DFT results

| formula | space group | system | functional | remark | result |
|---|---|---|---|---|---|
| Mo2W3NbC3 | P3m1, trigonal | neutral V_Mo (site 1 of 2), 36 atoms per supercell, pure elements as reference | r2SCAN+SOC | doubtful: it includes the strain energy of another functional's geometry | E_form 3.6 eV |
| VPd9Sn2 | P4/mmm | - | AM05 | - | electronic DOS in a window of about ±0.4 eV centered on the Fermi energy 0.593 states/eV per atom; spin polarisation of the electronic states near the Fermi level 41.34 %; max. atomic spin moment m_s 1.038 Bohr magnetons |
| antifluorite Mg2Ge | - | Mo_Mg, substituted fraction x = 1/32 | optB86b-vdW | doubtful: the moment doesn't fit the electron count, so bands are partly filled on this k-mesh | net spin magnetic moment per cell 1.083 Bohr magnetons; max. atomic spin moment m_s 0.626 Bohr magnetons |
| AuYO2 | R-3m, rhombohedral | - | DFT-PBEsol | - | single-crystal elastic constant C13 100.5 GPa; single-crystal elastic constant C33 290.8 GPa; single-crystal elastic constant C44 8.85 GPa; Poisson's ratio (Hill) 0.394 |
| Cd2RaP2(11-20) | P-3m1, trigonal | 6.6 Å thick film | N12-SX | - | calculated bandgap energy 1.1 eV |
| L12 Co3Ta | - | Au_Co, substituted fraction x = 1/24 | DFT (LDA) | - | electronic DOS in a window of about ±0.4 eV centered on the Fermi energy 1.088 states/eV per atom |
| PdY2Ge | Amm2, orthorhombic | - | hybrid DFT (HSE06) | - | electronic DOS in a window of about ±0.2 eV centered on the Fermi energy 0.345 states/eV per atom; average Fermi velocity 4.386 10⁵ m/s |
| C14 WBe2 | P63/mmc, hexagonal | Cr_W, substituted fraction x = 1/12 | DFT (r2SCAN) | - | ΔE_sub 0.7 eV |
| TiAl3-type InPd3 | I4/mmm, tetragonal | - | HSEsol | - | electronic DOS in a window of about ±0.4 eV centered on the Fermi energy 0.280 states/eV per atom |
| Al2Ga5ScN8 | Cm, monoclinic | Sn_Ga (site 5 of 5), substituted fraction x = 1/10 | DFT (LDA) | doubtful: it includes the strain energy of another functional's geometry | ΔE_sub 2.8 eV |
| Zn2CdS3(11-20) | R3m, rhombohedral | 7.8 Å thick film | PET-OMAD-S (machine-learned potential) | - | surface energy σ 0.4 J/m^2 |
| GeAs2Te4 | R-3m, rhombohedral | Tl_Ge, substituted fraction x = 1/4 | rMS-RPBEl | doubtful: it includes the strain energy of another functional's geometry | ΔE_sub 0.3 eV |
| NbSe2Cl2 | P-1, triclinic | - | r2SCAN+D3(BJ) | doubtful | effective mass of electrons 1.23 m_e |
| AgMg2Sr(001) | Cmcm, orthorhombic | 4.2 Å thick film | PET-OMAD-S (machine-learned potential) | - | surface energy σ 0.7 J/m^2 |
| PdBaO3 | P63mc, hexagonal | - | DFT-PBEsol | - | heat of formation -1.6 eV atom⁻¹ |
| PtPdIr2Ca4N4 | Fmmm, orthorhombic | - | DFT-PBEsol | - | heat of formation -0.7 eV atom⁻¹ |
| CoTi3Zr3SeS | P-6, hexagonal | - | BLYP | - | electronic DOS in a window of about ±0.4 eV centered on the Fermi energy 0.859 states/eV per atom |
| AgLiCl2 | I-42d, tetragonal | Se_Cl, substituted fraction x = 1/16 | SCAN+rVV10 | - | net spin magnetic moment per cell 1.001 Bohr magnetons; max. atomic spin moment m_s 0.294 Bohr magnetons |
| NbTaTi2C4 | Pmmm, orthorhombic | neutral Ta_Ti, 32 atoms per supercell | DFT (r2SCAN) | - | electronic DOS in a window of about ±0.4 eV centered on the Fermi energy 0.274 states/eV per atom |
| ZnMg2N2 | C2/m, monoclinic | - | DFT-PBEsol | - | heat of formation -0.5 eV atom⁻¹ |
| SrRhSn | P4/nmm | (100) surface, 11.2 Å film | hybrid DFT (HSE06) | - | vacuum work function 3.1 eV |
| Ag2Au | Fddd, orthorhombic | Cd_Ag (next to 8 Ag and 4 Au), substituted fraction x = 1/16 | HISS | - | electronic DOS in a window of about ±0.4 eV centered on the Fermi energy 0.232 states/eV per atom |
| Rb4Mg2IClBr6 | C2/m | - | PET-OMAD-S (machine-learned potential) | - | heat of formation -1.7 eV atom⁻¹ |
| PdAu2Ag5 | Pbam | neutral Au vacancy, 32-atom cell, from the pure elements | r2SCAN-L | doubtful: it includes the strain energy of another functional's geometry | E_form 0.9 eV |
| L12 Ru3Nb | - | Zn_Nb, substituted fraction x = 1/8 | DFT (r2SCAN) | - | ΔE_sub 1.9 eV |
| K2FrF3 | P-3m1, trigonal | Cs_Fr, substituted fraction x = 1/9 | hybrid DFT (HSE06) | - | calculated widest DOS gap near the Fermi level E_F 7.131 eV; calculated energy gap between occupied and unoccupied states 7.131 eV |
| Hf2Be17 | R-3m, rhombohedral | Ta_Hf, substituted fraction x = 1/4 | r2SCAN+SOC | - | ΔE_sub 0.5 eV |
| CrV2S6 | C2/m, monoclinic | nanosheet, 2-layer | r2SCAN+D3(BJ) | - | separation of the outermost nuclei along the surface normal 8.823 Å; average layer-to-layer distance 5.874 Å |
| Hf3Nb3TiC7 | Cm | neutral C vacancy (site 3 of 7), 42-atom cell | DFT (r2SCAN) | - | electronic DOS in a window of about ±0.4 eV centered on the Fermi energy 0.209 states/eV per atom |
| ordered Mg0.5Cd2.5Ga | Amm2, orthorhombic | - | DFT-PBEsol | - | heat of formation 0.0 eV atom⁻¹ |
| CoFe2 | P-6m2, hexagonal | Ni_Co, Ni doping level: 25% | DFT-PBEsol | doubtful: the cells may be in different spin or electronic states, so their differences needn't come from the stated change | electronic DOS in a window of about ±0.4 eV centered on the Fermi energy 1.466 states/eV per atom; net spin magnetic moment per cell 5.858 Bohr magnetons |
| AlGaIn6N6As2 | Cm | - | r2SCAN+rVV10 | - | reflectance at 589 nm 24.63 %; n(589 nm) 2.938; extinction coefficient κ (λ = 589 nm) 0.292; n(193 nm) 2.066; extinction coefficient κ (λ = 193 nm) 1.681 |